Calculated properties

Task: estimate the PBEsol ΔSCF on r2SCAN+rVV10 geometries result for a surface Pd atom (bonded to H and 9 Pd; level with the adsorbate-free surface's top heavy atom; one of 3 alike) beside the adsorbed product of the step H2O → OH* + H* (H2O dissociates at a bond to H) on bare Pd(111) (coverage 0.95 per nm²) (remark: the product may have lower forms).
Answer: BE(Pd 3d5/2) relative to the Fermi edge with single-line experimental calibration 335.01 eV and XPS chemical shift of Pd 3d5/2 from the substrate component -0.07 eV